First-principles data

r2SCAN+rVV10 run on La4NaSe5 (space group #87) finished: La 5d projected DOS at the Fermi level (states/eV per La atom) = 0.75, La 4f projected DOS at the Fermi level (states/eV per La atom) = 0.15, Se 4p projected DOS at the Fermi level (states/eV per Se atom) = 0.051
r2SCAN run on Al2Ni9Ti (space group #123) finished: Ti 3d projected DOS at the Fermi level (states/eV per Ti atom) = 0.23, Ni 3d projected DOS at the Fermi level (states/eV per Ni atom) = 0.71, Al 3p projected DOS at the Fermi level (states/eV per Al atom) = 0.095